Computed values

Compound	Symmetry	System	Functional	Result	experimental value
PbAu2Ca2	P4/mbm	-	DFT-PBE	energy of formation -0.71 eV/atom	-
ScLuS3	Pnma	-	DFT (r2SCAN)	net moment 0.00 μB/atom	-
Bi3Y5	P63/mcm	-	DFT (r2SCAN)	energy of formation -0.86 eV/atom	-
Nb2Hf2ScN4	R-3m	-	DFT (r2SCAN)	theoretical band gap 0.00 eV	-
Fe3Br5F2	C2/m	-	r²SCAN+U+rVV10	largest atomic moment 3.95 μB; magnetisation 0.00 T; lead of parallel spins over the best other order -19 meV per magnetic atom	-
W2BP	Amm2	spin polarization neglected	DFT-PBE	density 13.53 g/cm³; cohesive energy 6.94 eV/atom; states at Fermi level 0.44 per eV per atom	-
Th4C3	Pm-3m	-	DFT (r2SCAN)	energy of formation -0.31 eV/atom	ThC0.75 (alloy, Fm-3m): formation enthalpy -16.6 kcal/mol (298 K, oxygen bomb calorimetry)
Cs3Au3Bi2	R-3m	-	DFT-PBE	density 7.21 g/cm³; energy above competing phases -49 meV/atom; cohesive energy 2.44 eV/atom	-
NaH6AsO6	R3	-	r²SCAN+rVV10	density 2.95 g/cm³; energy above competing phases 16 meV/atom; cohesive energy 3.80 eV/atom	NaH6AsO6 (orthorhombic, P212121): density 2.309 g/cm³
TlPH4I4	I41/a	-	HSE06+D3	theoretical least direct gap 2.16 eV; density 4.44 g/cm³; energy above competing phases 41 meV/atom	-
PdCdF6	R-3	-	r²SCAN+rVV10	net moment 0.00 μB/atom	-
NiNa2F5	Immm	transition: Néel	r²SCAN linear response, mean field	mean-field Néel temperature by linear response 430 K	-
FeLi3K2S4	C222	-	DFT (r2SCAN)	net moment 0.00 μB/atom	-
scheelite-type MoCaO4	-	-	DFT (r2SCAN)	density 4.27 g/cm³; cohesive energy 5.93 eV/atom	density 4.3 g/cm³ (powellite)
TiVO4	I41md	-	DFT-PBE	net moment 0.17 μB/atom	-
FeCs3Cl2F4	P4/mmm	-	DFT (r2SCAN)	density 4.23 g/cm³; energy above competing phases 5 meV/atom; cohesive energy 3.88 eV/atom	-